DFT results

r²SCAN predicts that spinel ZnSc2O4 has an elastic stiffness coefficient c44 of 95.25 GPa, a Poisson's ratio (Voigt–Reuss–Hill average) of 0.291, a v_L (polycrystal) of 7.870 km s⁻¹, an aggregate shear-wave velocity V_S of 4.274 km s⁻¹ and a Debye temperature (elastic) of 622.4 K. PET-OMat-S (machine-learned potential) gives tantalum tungsten boride (TaWB4) (space group P-6m2) an elastic stiffness coefficient c44 of 223.0 GPa. PET-OMat-S (machine-learned potential) gives hafnium vanadium oxide (Hf2VO6) (space group P-3m1) an elastic stiffness coefficient c44 of 175.0 GPa, a Poisson's ratio (Voigt–Reuss–Hill average) of 0.298, a v_L (polycrystal) of 6.664 km s⁻¹, an aggregate shear-wave velocity V_S of 3.574 km s⁻¹ and a Debye temperature (elastic) of 544.9 K. PET-OMat-S (machine-learned potential) gives Pb3Si3CGe5 (space group P3m1) an elastic stiffness coefficient c44 of 26.33 GPa. PET-MAD-S 1.6 (machine-learned potential) predicts that potassium silver bromide (KAgBr2) (space group P-3m1) has an elastic stiffness coefficient c44 of 9.23 GPa. r²SCAN gives cubic zirconium dioxide (space group Fm-3m) an elastic stiffness coefficient c44 of 69.97 GPa, a Poisson's ratio (Voigt–Reuss–Hill average) of 0.307, a v_L (polycrystal) of 8.125 km s⁻¹, an aggregate shear-wave velocity V_S of 4.290 km s⁻¹ and a Debye temperature (elastic) of 642.0 K. Measurements on ZrO2 (Fm-3m) find a C44 of 60 GPa (cubic, single crystal) and a Poisson's ratio of 0.31 (cubic, 298 K). Measurements on ZrO2 (phase not stated) find a longitudinal speed of sound of 7020 m/s (ceramic, sample density 5.70 g/cm3) and a transverse speed of sound of 3.66 km/s (ceramic, sample density 5.70 g/cm3). PET-OMat-S (machine-learned potential) gives intermetallic HfZrNi6 (space group P-6m2) an elastic stiffness coefficient c44 of 65.39 GPa, a Poisson's ratio (Voigt–Reuss–Hill average) of 0.318, a v_L (polycrystal) of 5.265 km s⁻¹, an aggregate shear-wave velocity V_S of 2.722 km s⁻¹ and a Debye temperature (elastic) of 386.4 K. PET-MAD-S 1.6 (machine-learned potential) gives LiCuHBr (space group R3m) an elastic stiffness coefficient c44 of 8.87 GPa.